r2SCAN+rVV10 predicts that a free-standing (11-20) film of 6 cation layers cut from α (corundum, R-3c) Al2O3 (indexed on a 4.8 × 4.8 × 13.0 Å cell, with 4 HF taken up on each face per 36 Å² cell) (remark: not checked against measurements) has a longitudinal surface stress along the 5.12 Å edge of the surface cell (negative if compressive) of -1.88 N/m, a surface stress f⊥ (perpendicular to the 5.12 Å cell edge, positive for tension) of -0.49 N/m and a magnitude of the shear component of the surface stress along the 5.12 Å axis of 0.23 N/m.
r2SCAN+rVV10 gives Cl on Se's site in monoclinic As2Se3 (P21/c) (on the 4e site with 2 As neighbours at a mean 2.41 Å) a N_unpaired (q = +1) of 0.0, a N_unpaired (q = 0) of 1, a N_unpaired (q = -1) of 0.0 and a Cl local moment for q = 0 (PAW sphere) of 0.03 μB.
r2SCAN+rVV10 with HSE06 band edges predicts that Ca on B's site in h-BN (P63/mmc) (in the growth that favours it most, with chemical potentials relative to the elements of -1.6 eV for Ca and -1.77 eV for B) (remark: not converged with the cell's size; not checked against measurements) has a formation energy at the VBM for charge state +1 of 3.96 eV, a formation energy at the VBM for charge state 0 of 5.42 eV, a formation energy at the VBM for charge state -1 of 7.90 eV and an energy of defect formation with the Fermi level at the gap centre of 5.15 eV.
ωB97X-D3(BJ) predicts that gaseous LaO(OH)⁺ (doublet, cation of: hydroxooxolanthanum) has a mode 1 harmonic frequency (6 modes sorted low to high) of 113 cm⁻¹, a mode 2 harmonic frequency (6 modes sorted low to high) of 416 cm⁻¹, a mode 3 harmonic frequency (6 modes sorted low to high) of 473 cm⁻¹, a mode 4 harmonic frequency (6 modes sorted low to high) of 548 cm⁻¹, a mode 5 harmonic frequency (6 modes sorted low to high) of 669 cm⁻¹ and a mode 6 harmonic frequency (6 modes sorted low to high) of 3912 cm⁻¹.
HISS predicts that an As dangling bond (backed by one Al, one Ga and one In) with added H near the interface of Al2O3 on As-terminated In0.5Ga0.5As(001) (1.1 Å into the In0.5Ga0.5As from interface 1, the upper As-terminated (001) face of In0.5Ga0.5As against Al2O3) (remark: one site in one model; a lower structure may be missing; not checked against measurements) has a passivation reaction energy relative to H2 molecules, with the Fermi level at In0.5Ga0.5As midgap (negative if exothermic) of -0.35 eV.
r2SCAN+rVV10 gives a free-standing (101) film of 5 cation layers cut from tetragonal (P42/nmc) ZrO2 (indexed on a 3.6 × 3.6 × 5.2 Å cell, with 2 × (O replaced by 2 F) on each face per 45 Å² cell) (remark: not checked against measurements; the k-mesh can miss a band edge) an ionisation energy I (mean of top and bottom faces) of 9.15 eV, a χ (mean of both faces) of 4.36 eV and a computed bandgap (counting any surface states) of 4.79 eV.
B3LYP-D4/C-PCM gives the 1st intermediate of Si-Ge cleavage by aq. HF2⁻ (Si(GeH3)3-GeH3, cluster model for SiGe) (3 further explicit waters, etchant at 1 mol/L, associative path; at this point: adduct) an internuclear distance of the scissile Si–Ge bond to the leaving group of 2.397 angstrom, a Si–F distance to the incoming group of 1.962 angstrom and an angle between the newly formed bond and the leaving-group bond of 84 degrees.
r2SCAN meta-GGA predicts that an O atom (bonded to 2 In and 2 Zn; to 2 In and 1 Zn without the defect; 3.51 Å from the defect) at an O vacancy holding one H (charge +1; as H on metal; the missing O was bonded to 1 In, 1 Ga and 1 Zn; nearest metals Ga at 1.5 Å, Zn at 2.4 Å, In at 3.3 Å, Zn at 3.4 Å and Zn at 3.4 Å) in InGaZnO4 in a low-density amorphous state at 5.24 g/cm³ (remark: such values missed their lab check; a learned potential made the glass) has a ¹⁷O quadrupolar coupling constant C_Q of 3.79 MHz and an electric field gradient asymmetry parameter of 0.13.
r2SCAN + Boltzmann transport with a constant relaxation time predicts that cubic nickel diphosphide (Pa-3) (r2SCAN structure) (remark: this method missed its lab check on Hall coefficients for a constant mean free path; its Fermi surface is small, so slight doping could change this greatly; it has a gap, or nearly one, in some functional, so may be no metal) has an ordinary Hall coefficient for ωcτ ≪ 1 at 295 K (RH < 0 for electrons) of 426 ×10⁻¹⁰ m³/C.
r2SCAN meta-GGA gives the H_i–F_O complex in hafnium silicate (HfSiO4) (I41/amd) (charge 0) (remark: such values missed their lab check) an initial-state O 1s BE shift vs. pristine bulk (one atom, 2.3 Å from defect center) of 0.01 eV, an initial-state O 1s BE shift vs. pristine bulk (one atom, 2.6 Å from defect center) of -0.15 eV, an initial-state ΔEB(O 1s), defective minus perfect crystal, for a single atom 2.7 Å from the defect centre (lower signed value of 2 site types there) of 0.00 eV, an initial-state O 1s core-level shift (CLS, binding-energy scale) from pristine bulk for one atom in the shell 2.7 Å from the defect center, higher in value of the shell's 2 site classes of 0.06 eV, an initial-state ΔEB(O 1s), defective minus perfect crystal, for a single atom 2.8 Å from the defect centre (lower signed value of 2 site types there) of -0.44 eV and an oxygen 1s initial-state chemical shift in binding energy, referenced to the perfect lattice and averaged over the 2 atoms in the higher-valued of 2 distinct sets lying 2.8 Å from the centre of the defect of 0.03 eV.
RPBE//r2SCAN+rVV10 gives the reaction H* + H* → H2(g) (recombinative desorption) with one atom from each of two neighbouring top atoms that aren't dimerised (SiH-H and SiH-H) on Si(001)-(2×1):H at an in-plane strain of +1.5% (2.44 nm² cell) (remark: not checked against measurements) a reaction energy with products at infinite separation of -0.05 eV, a ΔEr to the adsorbed product state, prior to desorption of -0.05 eV and an energy needed to release the adsorbed product into the gas phase of 0.01 eV.
r2SCAN meta-GGA gives near-interface oxygen vacancy in a-Al2O3/a-InGa3Zn2O8 (5.1 Å into the amorphous Al2O3 from interface 2, total charge +2, reaction: H in the O vacancy + H on a nearby anion → the vacancy + H2) (remark: one path at one site in one model; the reactants have a lower arrangement; only H's modes are counted; not checked against measurements) a ZPE(TS) − ZPE(initial state), H isotope of -0.124 eV, a ΔZPE of the forward barrier for D of -0.088 eV, a zero-point vibrational energy correction to the reverse activation barrier, ordinary hydrogen (¹H) of -0.041 eV, a zero-point vibrational energy correction to the reverse activation barrier, deuterium isotope of -0.029 eV, a ZPE correction to the reaction energy (H) of -0.083 eV and a ZPE(final state) − ZPE(initial state), D isotope of -0.059 eV.
r2SCAN meta-GGA predicts that polar orthorhombic (Pca21) ZrO2 with Ce on 25% of the cation sites (stress-free, one quasi-random Zr24Ce8O64 cell, single domain, axis 1 the long one and 3 along the polarization as counted from fluorite) (remark: not checked against measurements; the polar phase is strongly distorted) has a piezoelectric strain coefficient d31 of -0.1 pm/V, a piezoelectric strain coefficient d32 of -2.3 pm/V, a piezoelectric strain coefficient d15 of -0.7 pm/V and a piezoelectric strain coefficient d24 of 12.2 pm/V.
transition-state theory on r2SCAN+rVV10 (no better than guessing on published processes) gives the initial uptake of bis(ethylcyclopentadienyl)ruthenium after the inhibitor aniline (100 Pa; a full layer wherever it stays) on bare Cu(111) versus methylated amorphous SiO2 (SiOCH model) with 2.8 Si-CH3 per nm² and 1.4 OH per nm² (precursor at 10 Pa) (remark: this method missed its lab check on sticking probabilities; first steps on ideal surfaces, not a film's selectivity; one patch of a glass that a learned potential made; the limits are for a further step that takes 1 s or no time; the slab may have a lower form; this approach missed its lab check on selectivity; uptake on Cu(111) is rough; uptake on SiOCH is rough) a lower estimate of log10 of the relative uptake rate, Cu(111) vs. SiOCH, at T = 150 °C of -25.1, a lower estimate of log10 of the relative uptake rate, Cu(111) vs. SiOCH, at T = 250 °C of -17.8, a maximum log10 ratio of uptake rates, Cu(111) over SiOCH, at 150 °C (upper bound) of -15.4 and a maximum log10 ratio of uptake rates, Cu(111) over SiOCH, at 250 °C (upper bound) of -13.1.
DFT-LDA predicts that wurtzite AlN containing 16.7 at.% gadolinium relative to total cations ((0001) film at +3% biaxial strain, one quasi-random Al40Gd8N48 cell, uniform polarization reversal through the layered hexagonal structure) has a spontaneous polarization Ps (half the switched charge along c) of 105.8 μC/cm².
transition-state theory on RPBE with PBEsol's prefactor gives an isolated Rh adatom on Rh(111) with 0.25 ML of Pb substituted into the surface layer (remark: not checked against measurements; the added element's arrangement is assumed) a rate constant k_hop(25 °C) per path, easiest direction of 420 s⁻¹, a rate constant k_hop(100 °C) per path, easiest direction of 31000 s⁻¹, a rate constant k_hop(250 °C) per path, easiest direction of 4.3e+06 s⁻¹ and a rate constant k_hop(400 °C) per path, easiest direction of 6.5e+07 s⁻¹.
ωB97M-V/SMD//B3LYP-D4 with no outer waters gives the aqueous conversion of [NiF4(H2O)2]²⁻ (distorted octahedral, triplet) to [NiF4]²⁻ (tetrahedral, triplet) (balanced by liquid water) (remark: not checked against measurements; a species may have a lower form) a standard ΔG at 25 °C of 7.8 kJ/mol.
a collision-limit estimate on ωB97M-V//PBE0-D3(BJ) gives the gas-phase reaction InMe2(OSiH3) → InMe(OSiH3) + Me (remark: not checked against measurements) a log10 of an upper bound on the high-pressure rate constant in s⁻¹ at 200 °C of -11.3, a log10 of an upper bound on the high-pressure rate constant in s⁻¹ at 300 °C of -6.2 and a log10 of an upper bound on the high-pressure rate constant in s⁻¹ at 400 °C of -2.6.
rev-vdW-DF2 gives the reaction SiF3N(CH3)2* → N(CH3)2* + SiF3* on Si-terminated PtSi(011) (axes b < a < c) (remark: this method missed its lab check) a barrier height from the adsorbed reactant to the transition state of 0.30 eV and a transition-state level on the energy profile, with the gas-phase reactant as zero of -0.51 eV.
CCSD(T)//ωB97X-D3(BJ) predicts that the Cl⁻ + CBr2I⁺ ion-pair channel of gas-phase CClBr2I under electron impact (remark: not checked against measurements) has a thermochemical threshold at 0 K of 7.02 eV.
ωB97X-D3(BJ) gives gaseous Ga(NH2)3 (name: triamidogallium) a centre-to-ligand Ga–N distance of 1.825 angstrom and a ∠N–Ga–N of 120 degrees.
ωB97M-V//ωB97X-D3(BJ) gives the gas-phase dissociation Ni(EtCp)F⁻ → Ni(EtCp)⁻ + F (remark: not checked against measurements; the double hybrid and the other functionals disagree; a ground state's spin is unsure) a reaction energy for dissociation at 0 K of 5.80 eV.
r2SCAN meta-GGA predicts that Pca2₁ ZrO2 with 18.8% Fe on cation sites, compensated by vacancies on 4.69% of O sites (stress-free, one quasi-random Zr26Fe6O61 cell, uniform polarization reversal with oxygen crossing the cation planes, through Pbcm) (remark: not checked against measurements; includes an atom's hop to another site) has a ferroelectric switching barrier of 130.2 meV per formula unit, a reaction energy of polarization switching, E_final − E_initial, without dopant rearrangement of -1.7 meV per formula unit and a spontaneous polarization Ps (half the switched charge along c) of 78.4 μC/cm².
HSE06 on r2SCAN geometries gives GaN:O (P63mc, [O] = 2.7×10²¹ cm⁻³, 6.25% of N sites) (periodic array of neutral dopants, at the undoped r2SCAN lattice, no spin-orbit coupling) (remark: this method missed its lab check) a rigid-band optical mass m*_opt along c of the undoped crystal at matched electron density of 0.567 m0 and an in-plane (⊥ c) electron optical mass for the rigid-band host at equal carrier concentration of 0.639 m0.
ωB97M-V//ωB97X-D3(BJ) predicts that the gas-phase dissociative ionization e⁻ + MgH(OiPr) → MgH + OiPr⁺ (rearranged) + 2 e⁻ (remark: not checked against measurements) has a thermochemical threshold at 0 K of 9.79 eV.
LAK on r2SCAN geometries gives monoclinic β-Ga2O3 (C2/m) with 8.33% of the Ga atoms replaced by W (3.2×10²¹ cm⁻³) (periodic array of neutral dopants, site beside 6 O, at the undoped r2SCAN lattice, site symmetry m, no spin-orbit coupling) (remark: not checked against measurements; one dopant per cell can't show mixed charge states) a free-carrier-to-dopant ratio n_free/N_dop (carriers in host bands) of 0.00.
r2SCAN on r2SCAN+rVV10 geometries gives an S atom (bonded to 2 C, and to Si of the surface) of intact adsorbed thiophene on clean (010)-oriented NiSi surface (Pnma convention, b shorter than a and c) (coverage 0.89 per nm²) (remark: the thin slab distorts; the surface is metastable, as it has a lower form) an atoms-in-molecules (AIM) charge on S in the ground state of -0.08 e, a Bader charge on S in the core-hole state, including the charge of the hole of -0.15 e and an adsorbate Bader electron gain in the core-hole state (overstates charge transfer) of 0.71.
PBE0-D3(BJ)//ωB97X-D3(BJ) gives the gas-phase dissociation Te(SH) → Te + SH (remark: not checked against measurements) a bond dissociation energy at 0 K of 2.39 eV.
r2SCAN+rVV10 gives wurtzite AlN co-doped with Ga (8.33% of cation sites) and Y (8.33% of cation sites) (stress-free, one quasi-random Al40Ga4Y4N48 cell) (remark: this method missed its lab check) a kt^2 of 7.5 %.
r2SCAN meta-GGA gives one impact of a neutral 14 eV Ar atom on graphite(0001) (incident at 45° from the normal, on a line that passes 1.90 Å from C at the top and 0.92 Å from C at the top, slab at 0 K, at the moment of the greatest force on the projectile) (remark: not checked against measurements; one trajectory, not a mean) a relative potential energy (reference: substrate at rest, projectile far from the surface) of 4.65 eV.
harmonic free energies on optB88-vdW//rev-vdW-DF2 predicts that NH3 adlayer on the Al/Co-terminated CoAl(110) surface (0.91 nm² cell) (remark: not checked against measurements; rough, and ignores reactions) has a thermodynamic equilibrium coverage (T = 200 °C, p = 10 Pa NH3) of 0.0 per nm², a thermodynamic equilibrium coverage (T = 300 °C, p = 10 Pa NH3) of 0.0 per nm² and a thermodynamic equilibrium coverage (T = 400 °C, p = 10 Pa NH3) of 0.0 per nm².
PBE0-D3(BJ)//ωB97X-D3(BJ) predicts that the reactant complex of the gas-phase ligand exchange TiCpCl3 + Al(CH3)3 → Ti(CH3)CpCl2 + Al(CH3)2Cl (singlet) (remark: not checked against measurements) has a relative enthalpy ΔH at 298 K (isolated reactants taken as zero) of -39.3 kJ/mol.